RPBE on r²SCAN geometries run on bare wurtzite ZnO(10-10), recoil ejection of Zn from the surface, kick along the outward normal to the Zn atom, which has 3 Zn-O bonds to the surface and lies 0.34 Å below the highest atom, 1.34 nm² cell at 0 K (remark: not checked against measurements) finished: unrelaxed binding energy of Zn (cost of removal as a neutral atom, all atoms fixed) = 4.79 eV
LAK on r²SCAN+rVV10 geometries run on Cl-doped γ-InSe (space group R3m), 2% Cl on the Se sublattice, 3.4×10²⁰ cm⁻³, bulk layered host, neutral dopant superlattice, site next to 3 In on the +z side of its layer, pristine r2SCAN+rVV10 lattice constants, without spin-orbit coupling (remark: the same calculation in HSE06 missed its lab check) finished: m_opt,∥c (undoped host, RBA, matched electron concentration) = 0.295 m_0, Drude effective mass transverse to the c axis of the dopant-free host with the same number of electrons in rigid bands = 0.337 m_0
r²SCAN run on amorphous In-Ga-O with In:Ga = 1:5, O atom (bonded to 3 Ga; 2.96 Å from the defect) at interstitial H (charge -1; as a hydroxyl; nearest metals Ga at 2.6 Å, In at 2.7 Å, Ga at 2.8 Å, Ga at 3.1 Å and Ga at 3.2 Å) (remark: not checked against measurements; a learned potential made the glass; metals trap two of the electrons, and in HSE06 such forms are almost never as stable as charge +1; includes a lasting rearrangement of the glass; without the cell's charged background, about 0.2 eV higher per unit of positive charge; with the core hole its sign may differ) finished: initial-state O 1s binding energy relative to the average for oxygen in the defect-free film = -0.17 eV, initial-state chemical shift of the O 1s XPS binding energy from the same atom's defect-free value = -0.35 eV
r²SCAN run on an O vacancy near the interface of amorphous Hf0.5Zr0.5O2 on amorphous SiO2, 0.3 Å into the amorphous Hf0.5Zr0.5O2 from interface 1, total charge +2, reaction: H in the O vacancy + H on a nearby anion → the vacancy + H2 (remark: one path at one site in one model; may include a change elsewhere in the stack; more than one step, with one saddle converged; only H's modes are counted; not checked against measurements) finished: ΔZPE of the forward barrier for H = -0.110 eV, ZPE correction to Ea,fwd with D in place of H = -0.077 eV, ZPVE correction to the reverse reaction barrier with H = 0.031 eV, ΔE_ZPE,rev (D) = 0.022 eV, zero-point energy correction to the reaction energy, with hydrogen = -0.141 eV, ZPE correction to the reaction energy (D) = -0.099 eV
rev-vdW-DF2 run on bare Ir(111), ordered monolayer of the phosphonic acid C12H24F3O3P (R-PO(OH)2 → RPO3H* + ½ H2, R = 12,12,12-trifluorododecyl), 4.49 molecules per nm², 2 per cell (remark: this kind of calculation missed its lab check) finished: monolayer thickness (top atom of the uncoated surface to top atom of the molecules, excluding H) = 16.7 angstrom
HSE06 on r²SCAN geometries run on SnO2 (P42/mnm) with I on 2.08% of the O sites (1.1×10²¹ cm⁻³), periodic array of neutral dopants, at the undoped r2SCAN lattice, site symmetry m, no spin-orbit coupling (remark: this method missed its lab check; another form is close in energy, and other methods may prefer it) finished: theoretical Eg(doped) − Eg(undoped), taken between host-like band edges = 0.025 eV
r²SCAN run on wz-AlN:In,La with 12.5% In and 12.5% La as percentages of all cation sites, fully relaxed, one Al36In6La6N48 SQS, lowest unconstrained polarization switching pathway found for 48 f.u. (remark: not checked against measurements) finished: polarisation switching barrier = 40.1 meV per formula unit
r²SCAN run on Cu (Fm-3m), Co-Mn pair (Co on Cu's site and Mn on Cu's site), 108-site supercell, 4.38 Å apart, on lattice sites 4.37 Å apart, sharing 2 host neighbours, parallel moments finished: shortest Mn-Cu interatomic distance = 2.56 angstrom, off-centre shift of manganese relative to its lattice site = 0.00 angstrom
HSE run on near-interface V_Ga at Al2SiO5/GaN(0001), 4.1 Å inside GaN from its N-polar (000-1) interface with Al2SiO5 (interface 2), bonded to 4 N (remark: one site in one model; this method missed its lab check) finished: ET,vert(0→-1) − EV(GaN) = 2.07 eV, structural relaxation energy after vertical charging, q = 0 to q = -1 = 0.55 eV, ET,vert(-1→0) − EV(GaN) = 0.98 eV, structural relaxation energy after vertical charging, q = -1 to q = 0 = 0.55 eV, mass-weighted displacement ΔQ between charge states 0 and -1 = 1.8 amu^½ Å
PBEsol ΔSCF on HSE06 geometries run on HfO2-covered Si(001), Si atom (bonded to 1 O at 1.72 Å and 2 Si at 2.40 to 2.42 Å; 2.1 Å from the defect's centre; 0.3 Å into the Si from the interface) at an O vacancy with added 2 H (charge +2; 1.4 Å into the amorphous HfO2 from the interface) in a stack (remark: atoms' shifts narrowly missed their lab check; one small model of the interface; the passivant doesn't stay bonded at the defect; the frozen core made Si's shifts 12% too large in test molecules) finished: Si 2p CLS vs. the average BE inside defect-free Si = 1.15 eV, ΔE_init(Si 2p) relative to the mean binding energy inside the defect-free Si = 1.06 eV, final-state shift ΔEFS(Si 2p) from the mean line inside defect-free Si = 0.09 eV
LDA + Kubo-Greenwood on PBEsol geometries run on tetragonal Hf2Si (I4/mcm, #140), vacancies created by randomly removing Hf atoms, concentration 9% on the hafnium sublattice, 6.2 per 100 sites overall, frozen ions, orientationally averaged (remark: not fully relaxed) finished: ρ0 = 149 micro-ohm cm, ratio of residual resistivity ρ0 to defect content = 24 μΩ cm per % of sites
PBEsol ΔSCF on HSE06 geometries run on nitrided GeO2/Ge(001), O atom (bonded to 2 Ge at 1.74 to 1.77 Å with an angle of 128°; 3.2 Å from the defect's centre; 0.6 Å into the amorphous GeO2 from the interface) at a Ge dangling bond (backed by three Ge) with added F (charge 0; 0.7 Å into the Ge from the interface) in a stack (remark: atoms' shifts narrowly missed their lab check; one small model of the interface) finished: O 1s core-level shift (CLS) referenced to the same atom in the defect-free cell = -0.14 eV, O 1s core-level shift in the initial-state approximation, with respect to the same atom in the absence of the defect = -0.24 eV, final-state contribution to the O 1s core-level shift relative to the same atom without the defect = 0.10 eV
a mean-field microkinetic model on optB88-vdW//rev-vdW-DF2 (worse than guessing on published processes) run on thermally driven ALD of Ru on Ru(10-11) with ruthenium 2,4-pentanedionate, Ru(C5H7O2)3, followed by O3, doses: 10 Pa for 2 s then 100 Pa for 10 s, with 5 s purges, acac: acetylacetonate (remark: this model missed its lab check; the precursor already loosens a ligand as it lands; the model has no sink for the precursor's carbon, so any that stays limits growth; saturation is unsure, as dense layers rebuild the surface; self-limited growth) finished: net Ru gain per ALD cycle at a substrate temperature of 200 °C = 1.3 atoms/nm², net Ru gain per ALD cycle at a substrate temperature of 300 °C = 2.2 atoms/nm², net Ru gain per ALD cycle at a substrate temperature of 400 °C = 2.5 atoms/nm²
r²SCAN+rVV10 on r²SCAN geometries run on (2×1)-O phase on Mo(110), with half a monolayer of O in threefold hollow sites, one impact of a neutral 15 eV Ar atom, normal incidence (polar angle 0°), impact parameter 0.1 Å to the highest atom (O), 0.10 Å to O 1.1 Å above the top and 1.65 Å to Mo at the top, slab temperature 0 K, at the force maximum on the projectile (remark: not checked against measurements; one trajectory, not a mean) finished: system potential energy measured from that of the unperturbed target and the free projectile = 6.77 eV
optB86b-vdW on r²SCAN geometries run on MoC (P-6m2), Fe on Mo's site finished: atomic magnetic moment of iron = 0 μB
PBEsol in Quantum ESPRESSO on r²SCAN+rVV10 geometries run on short-circuited MoN(0001)/ZrO2(001)/MoN(0001) capacitor with a polar Pca2_1 film and N-terminated electrodes, thickness 8 cation planes, NiAs-structured MoN strained in plane to the ferroelectric, atomically sharp interfaces, monodomain, polarization with respect to the cubic fluorite phase (remark: the same calculation in HSE06 missed its lab check; the electrode is strained by up to 7.6%; an electrode reconstructed) finished: Schottky barrier for holes ΦBp (P toward the contact) = 0.89 eV
HSE run on tetragonal ordered Ga0.5Al0.5Sb (P-4m2, #115), P at the Ga position (PGa), alloy with an ordered atomic arrangement finished: 300 K emission peak width (FWHM) for capture of a VBM hole by the 0 charge state = 0.17 eV
HSE06 on r²SCAN+rVV10 geometries run on a free-standing (100) film of 6 cation layers cut from polar orthorhombic (Pca21) Hf0.5Zr0.5O2, polar axis c, Hf and Zr in alternate planes, with 2 H2O taken up on each face per 26 Å² cell (remark: not checked against measurements; sensitive to the arrangement of H; the k-mesh can miss a band edge) finished: EA (negative polar face) = 1.55 eV
HSE run on zinc-blende GaAs (F-43m), Ga on As's site next to S on As's site, charge 0, spin 1/2, about C1 symmetry, nucleus: As with 4 Ga at 2.45 to 2.49 Å, 3.94 Å from the atom with the most spin (remark: sensitive to the k-mesh; the isotropic part lacks core polarization; in a test radical the isotropic part was over 25% off the all-electron value) finished: arsenic-75 hyperfine tensor eigenvalue with the smallest absolute value = 36.6 MHz, ⁷⁵As A-tensor principal value (second largest in magnitude) = 39.4 MHz, ⁷⁵As principal hyperfine coupling constant of largest magnitude = 108 MHz
PBEsol on HSE06 geometries run on alpha-Al2O3 (R-3c, #167), C–Si complex (CAl–SiAl), charge -1, spin 1/2, about C1 symmetry, nucleus: Si with 3 O at 1.61 to 1.63 Å and 1 C at 1.79 Å, part of the defect, 1.79 Å from the atom with the most spin finished: atomic spin population (Voronoi partitioning) = 0.008 electrons
PBEsol on r²SCAN geometries run on TiTaN2 (I41/amd), interstitial Fe, an ordered alloy (remark: not checked against measurements) finished: solution energy of Fe relative to bulk Fe = 5.70 eV
BEEF-vdW on rescaled rev-vdW-DF2 geometries run on subsurface interstitial C under the Sc-terminated ScSi(010) surface, axes c < a < b, 1.7 C atoms/nm², most stable site up to 2.15 Å deep (remark: the same calculation in rev-vdW-DF2 missed its lab check on pure metals; a host atom moved far off its site) finished: carbon absorption energy from CH4 gas with release of 2 H2 to the gas phase (positive = endothermic) = 2.07 eV, relative energy (on-surface carbon taken as zero) = -0.55 eV
CCSD(T)//ωB97X-D3(BJ) run on gas-phase dissociative ionization e⁻ + CoH(chd) → Co(chd) + H⁺ + 2 e⁻, chd: 1,3-cyclohexadiene (remark: not checked against measurements; spin-contaminated; a ground state's spin is unsure) finished: thermochemical threshold at 0 K = 16.74 eV
HSE06 on r²SCAN geometries run on amorphous Ga-Zn-O with Ga:Zn = 2:1, O atom (bonded to 2 Ga and 1 Zn; 3.63 Å from the defect) at an O vacancy holding one H (charge -1; as H on metal; the missing O was bonded to 2 Ga and 1 Zn; nearest metals Ga at 1.8 Å, Ga at 1.9 Å, Ga at 3.1 Å, Ga at 3.1 Å and Zn at 3.3 Å) (remark: such values missed their lab check; a learned potential made the glass; metals trap two of the electrons) finished: ¹⁷O NMR quadrupolar coupling parameter C_Q = 5.34 MHz
HSE06-D3(BJ)//r²SCAN+rVV10 run on SnF4 (001), reaction Sn(tfac)2* + 2 F* → Sn vacancy + SnF2(tfac)2(g) (tfac = trifluoroacetylacetonate) at a top Sn atom (originally bonded to 6 F), cell area 1.65 nm² (remark: not checked against measurements) finished: energy required for desorption of the etch product = 3.15 eV
r²SCAN+rVV10 run on chlorine-passivated Si0.5Ge0.5(100)-2×1 surface with a single Cl bonded to every dimer atom, etch step (*Si)2(*SiCl)GeCl + H(g) → (*Si)(*SiCl)GeHCl + *Si• (H• breaking the Ge-Si back bond, from the Ge side), pre-reaction Ge–Cl 2.16 Å, Ge–Si 2.40/2.41/2.46 Å at the reacting Ge, 2.41 Å bond cleaved, 1.22 nm² in-plane cell (remark: its k-points omit Γ, so the gap may be too wide; one random arrangement of the alloy) finished: E_HOMO − E_vac of the slab before reaction = -6.30 eV, lowest unoccupied orbital energy of the initial slab on the absolute vacuum scale = -4.82 eV
ωB97M-V//r²SCAN+rVV10 run on Ru(EtCp)2 adsorbed on Ge(100)-(2×1), with one OH and one H on each dimer, and every OH on the same side of the row, non-dissociative adsorption, θ = 0.78 nm⁻² (remark: not checked against measurements) finished: adsorption energy (negative if bound) = -0.94 eV
GGA-PBEsol run on theta-TaN, vacancy-mediated vanadium diffusion on the Ta sublattice, path: the lowest for long-range travel within one plane (remark: not checked against measurements) finished: lowest principal value of the elastic dipole difference, saddle point minus orientation-averaged ground state (positive = expansive) = -1.3 eV, intermediate principal value of the saddle-point elastic dipole tensor relative to the orientation-averaged ground state (positive = expansive) = 3.5 eV, maximum eigenvalue of the elastic dipole difference P_saddle − ⟨Pgs⟩, with ⟨ ⟩ the average over orientations (positive = expansive) = 17.5 eV
HISS run on monoclinic ZnGaInO4 (P2/m, #10), Sn–F complex (Sn_Ga–F_i), ordered cation arrangement, net magnetization 1 μB (q = +1), 0 μB (q = 0) (remark: from an extrapolated curve; such values missed their lab check) finished: Franck–Condon relaxation energy in charge state +1 after a vertical transition from charge state 0 = 1.50 eV
r²SCAN molecular dynamics run on bare W(110), one impact of a neutral 25 eV Ne atom, incident along the normal, on a line that passes 0.87 Å from W at the top and 0.84 Å from W 2.1 Å below the top, slab at 0 K, depths below the host's highest atom, negative above it (remark: one trajectory, not a mean) finished: projectile KE after 25.1 fs = 12.59 eV, projectile KE after 30.9 fs = 13.63 eV, projectile KE after 41.6 fs = 17.60 eV, projectile KE after 51.4 fs = 18.79 eV, projectile KE after 56.3 fs = 18.91 eV, projectile KE after 65.9 fs = 18.92 eV
transition-state theory with Eckart tunneling on ωB97M-V//ωB97X-D3(BJ) run on vapor-phase conversion of IrCl3 into IrH(SiHCl2)Cl3 via SiH2Cl2 oxidative addition (remark: this method missed its lab check on rates; overstated, as the saddle lies below the reactants; may be far slower at low pressure; another path may be far faster; strong spin-orbit coupling is left out) finished: base-10 logarithm of the limiting high-pressure rate constant k∞ in cm³ molecule⁻¹ s⁻¹ at 100 °C = -10.1, base-10 logarithm of the limiting high-pressure rate constant k∞ in cm³ molecule⁻¹ s⁻¹ at 200 °C = -11.1, base-10 logarithm of the limiting high-pressure rate constant k∞ in cm³ molecule⁻¹ s⁻¹ at 300 °C = -11.7, base-10 logarithm of the limiting high-pressure rate constant k∞ in cm³ molecule⁻¹ s⁻¹ at 400 °C = -12.2
r²SCAN + defect scattering theory run on trigonal Al3Pt2 (P-3m1, #164), N–vacancy complex (N_i–Va_Al), Al vacancy at Wyckoff 1a (remark: not checked against measurements; only metastable, as the same atoms are lower as a pair) finished: orientationally averaged specific residual resistivity (dilute limit) = 52.4 μΩ cm per at.%, a-axis residual resistivity per atomic percent in the dilute limit = 36.9 μΩ cm per at.%, specific residual resistivity along the c axis (dilute limit) = 83.5 μΩ cm per at.%